First-principles data

crystal & system & functional & remark & reaction energy (final less initial state) [eV] \\
\hline
undercoordinated Si atom with one dangling bond and one bond each to Ge, O and Si in the vicinity of the interface of SiO$_{2}$ with strained Si$_{0.5}$Ge$_{0.5}$(001) lattice-matched to Si & 0.7 Å into the Si0.5Ge0.5 from interface 2, total charge 0, reaction: Si-H + H′2 → Si-H′ + HH′ & r2SCAN & one path at one site in one model; the reactants have a lower arrangement; the products have a lower arrangement; the same calculation in HSE06 missed its lab check & 0.20 \\
regular Si-Si bond site near the interface in model 3 of the SiO$_{2}$/Si(001) stack & 1.6 Å into the Si from interface 1, total charge 0, reaction: Si-Si + H2S → Si-SH + H-Si & RPBE & one path at one site in one model; an end point may not be fully relaxed; the products have a lower arrangement; not checked against measurements & 1.08 \\
threefold-coordinated Si atom bonded to two O and one Si near the interface of SiO$_{2}$ on Si$_{0.75}$Ge$_{0.25}$(110) strained to the in-plane lattice constant of Si & 1.4 Å into the amorphous SiO2 from interface 1, total charge 0, reaction: Si• + H2S → Si-SH + H & LC-ωPBE & one path at one site in one model; the bonds that change differ from those named; the released atom ends up bonded, not free; an end point may not be fully relaxed; the path dips below its start; not checked against measurements & -1.37 \\
regular Hf-O bond near the interface of HfO$_{2}$-covered InAs(001) (In-terminated) & 3.2 Å into the amorphous HfO2 from interface 1, the upper cation-terminated (001) face of InAs against HfO2, total charge 0, reaction: among the atoms of Hf-O + H2, a step that breaks In-O, In-O, O-Hf, O-Hf, Hf-O and H-H and forms In-O, In-H, O-Hf, O-H, O-Hf, Hf-O and Hf-O & HSE06 & one path at one site in one model; not checked against measurements & 0.31 \\
As dangling-bond defect (two Ga back bonds) in the near-interface region of the Al$_{2}$O$_{3}$/GaAs(001) stack with As-terminated GaAs & 0.7 Å into the GaAs from interface 1, the upper As-terminated (001) face of GaAs against Al2O3, total charge 0, reaction: among the atoms of As-H + H2O, a step that breaks As-H and O-H and forms As-As, Al-O and H-H & RPBE & one path at one site in one model; not checked against measurements & -0.79 \\